At the r²SCAN + SOC level, TaRuTe4 [No. 31] (r2SCAN-relaxed structure, a < b < c) (remark: without dispersion, so weakly bound layers or chains may lie too far apart) shows a product ρλ of resistivity and mean free path (constant mean free path, along a) of 22.6 ×10⁻¹⁶ Ω m², a product ρλ of resistivity and mean free path (constant mean free path, along b) of 140 ×10⁻¹⁶ Ω m², a product ρλ of resistivity and mean free path (constant mean free path, along c) of 249 ×10⁻¹⁶ Ω m² and a product ρλ of resistivity and mean free path (constant mean free path, from the conductivity's mean over directions) of 54.2 ×10⁻¹⁶ Ω m².